Simulation summary

Task: estimate the LAK on r2SCAN geometries result for an O atom (bonded to 2 In and 1 Ga; to 2 In and 2 Ga without the defect; 3.24 Å from the defect) at an O vacancy (charge 0; the missing O was bonded to 1 In and 2 Ga; nearest metals In at 1.8 Å, Ga at 1.8 Å, Ga at 2.7 Å, Ga at 3.0 Å and In at 3.6 Å) in amorphous In-Ga oxide (In:Ga = 2:1) (remark: such values missed their lab check; a learned potential made the glass; the structure isn't a minimum in HSE06; it may ionize in a larger cell).
Answer: quadrupole coupling C_Q of ¹⁷O 3.61 MHz

Task: estimate the DFT-r2SCAN result for an O atom (bonded to 2 Ga and 1 Zn; 2.83 Å from the defect) at an O vacancy holding two H (charge +2; as one H on metal and a hydroxyl; the missing O was bonded to 1 Ga and 3 Zn; nearest metals Zn at 1.8 Å, Zn at 1.9 Å, Ga at 2.2 Å, Zn at 2.9 Å and Ga at 3.3 Å) in amorphous phase of In-Ga-Zn-O with 1:3:2 cation stoichiometry (remark: such values missed their lab check; a learned potential made the glass).
Answer: quadrupole coupling C_Q of ¹⁷O 5.67 MHz and field-gradient asymmetry η 0.58

Q: What does LAK on r2SCAN geometries give for an O atom (bonded to 1 Ga and 3 Zn; 3.50 Å from the defect) at interstitial H (charge -1; as a hydroxyl; nearest metals Ga at 2.4 Å, Ga at 2.6 Å, Ga at 2.8 Å, Ga at 2.9 Å and Ga at 3.1 Å) in amorphous Ga-Zn oxide (Ga:Zn = 2:1) (remark: such values missed their lab check; a learned potential made the glass; metals trap two of the electrons)?
A: The quadrupole coupling C_Q of ¹⁷O is -3.21 MHz.

Q: What does DFT-r2SCAN give for an O atom (of a hydroxyl; neighbours Ga at 1.90 Å (which has 5 O), In at 2.08 Å (5 O); H at 0.966 Å; 0.97 Å from the defect) at interstitial H (charge +1; as a hydroxyl; nearest metals In at 2.5 Å, Ga at 2.5 Å, Ga at 2.7 Å, Ga at 3.1 Å and Ga at 3.1 Å) in amorphous In-Ga oxide (In:Ga = 1:1) (remark: such values missed their lab check; a learned potential made the glass; includes a lasting rearrangement of the glass; the sign means little, as η is near 1)?
A: The quadrupole coupling C_Q of ¹⁷O is -6.88 MHz and the field-gradient asymmetry η is 0.87.

Task: estimate the DFT-r2SCAN result for an O atom (bonded to 2 In, 1 Ga and 1 Zn; 2.85 Å from the defect) at interstitial H (charge -1; as H on metal; nearest metals Ga at 1.5 Å, Ga at 2.7 Å, Ga at 2.8 Å, Ga at 3.2 Å and Zn at 3.3 Å) in amorphous InGaZnO4 of low density (5.53 g/cm³) (remark: such values missed their lab check; a learned potential made the glass; usually not the lowest form at this charge; includes a lasting rearrangement of the glass).
Answer: quadrupole coupling C_Q of ¹⁷O -2.02 MHz and field-gradient asymmetry η 0.87

Q: What does LAK on r2SCAN geometries give for an O atom (bonded to 3 Ga at 1.85 to 1.94 Å) in Ga<sub>2</sub>O<sub>3</sub> (amorphous) (quenched, defect-free, sample ID 6) (remark: such values missed their lab check; a learned potential made the glass)?
A: The quadrupole coupling C_Q of ¹⁷O is 4.05 MHz.

Task: estimate the DFT-r2SCAN result for an O atom (bonded to 2 In and 1 Zn; 2.82 Å from the defect) at interstitial H (charge -1; as a hydroxyl; nearest metals Zn at 2.1 Å, Zn at 2.3 Å, Zn at 2.4 Å, In at 2.5 Å and In at 2.7 Å) in amorphous phase of In-Ga-Zn-O with 2:1:3 cation stoichiometry (remark: such values missed their lab check; a learned potential made the glass; the structure isn't a minimum in HSE06; metals trap two of the electrons, and in HSE06 such forms are almost never as stable as charge +1; includes a lasting rearrangement of the glass).
Answer: quadrupole coupling C_Q of ¹⁷O 3.37 MHz and field-gradient asymmetry η 0.79

Task: estimate the LAK on r2SCAN geometries result for an O atom (bonded to 3 Ga; 3.76 Å from the defect) at interstitial H (charge +1; as a hydroxyl; nearest metals Ga at 2.5 Å, In at 2.6 Å, Ga at 2.6 Å, In at 2.6 Å and Ga at 2.7 Å) in a-InGaO (In:Ga = 1:5) (remark: such values missed their lab check; a learned potential made the glass).
Answer: quadrupole coupling C_Q of ¹⁷O 6.33 MHz

Task: estimate the LAK on r2SCAN geometries result for an O atom (bonded to 1 Ga and 2 Zn; 2.85 Å from the defect) at an O vacancy holding one H (charge -1; as H on metal; the missing O was bonded to 1 Ga and 3 Zn; nearest metals Ga at 1.8 Å, Zn at 2.1 Å, Zn at 2.2 Å, Zn at 2.8 Å and Zn at 3.2 Å) in a-GaZnO (Ga:Zn = 1:2) (remark: such values missed their lab check; a learned potential made the glass; metals trap two of the electrons, and in HSE06 such forms are almost never as stable as charge +1).
Answer: quadrupole coupling C_Q of ¹⁷O 5.30 MHz

Task: estimate the r2SCAN with semicore states result for an O atom (bonded to 1 Ga and 3 Zn at 1.93 to 2.16 Å) in a-GaZnO (Ga:Zn = 1:5) (quenched, defect-free, sample ID 6) (remark: such values missed their lab check; a learned potential made the glass; the sign means little, as η is near 1).
Answer: quadrupole coupling C_Q of ¹⁷O 3.99 MHz

Q: What does DFT-r2SCAN give for an O atom (bonded to 2 In and 1 Ga; 3.21 Å from the defect) at interstitial H (charge -1; as H on metal; nearest metals In at 1.8 Å, In at 2.7 Å, Zn at 2.8 Å, Zn at 2.9 Å and Zn at 3.5 Å) in amorphous In-Ga-Zn oxide (In:Ga:Zn = 2:1:1) (remark: such values missed their lab check; a learned potential made the glass; usually not the lowest form at this charge)?
A: The quadrupole coupling C_Q of ¹⁷O is 5.43 MHz and the field-gradient asymmetry η is 0.75.

Task: estimate the r2SCAN with semicore states result for an O atom (bonded to 1 In and 2 Ga at 1.84 to 2.11 Å) in amorphous phase of In-Ga-Zn-O with 3:2:1 cation stoichiometry (quenched, defect-free, sample ID 3) (remark: such values missed their lab check; a learned potential made the glass).
Answer: quadrupole coupling C_Q of ¹⁷O 4.96 MHz